Computed values

Formula, Method, Remark, Result
R-3c alumina (01-12)/I-42d copper indium sulfide (101) heterojunction, r²SCAN+rVV10 with HSE06 band edges, -, VBO (Al2O3 relative to CuInS2) -3.21 eV; CBO (Al2O3 relative to CuInS2) 3.80 eV
I41/amd tin (110)/R-3m barium hexafluorotitanate (11-20) junction, r²SCAN+rVV10, this method failed a lab check: work of separation, W_sep 0.225 J/m²